First-principles data

Within r2SCAN with HSE06 band edges, Au vacancy in Ba4AgAuO6 in Cmcm is found to have a charge-state transition level (2+/+) referenced to the VBM of 0.28 eV, a charge-state transition level (2+/+) under the CBM of 2.78 eV, a charge-state transition level (+/0) referenced to the VBM of 0.44 eV, a charge-state transition level (+/0) under the CBM of 2.62 eV, a charge-state transition level (0/-) referenced to the VBM of 0.96 eV and a charge-state transition level (0/-) under the CBM of 2.10 eV.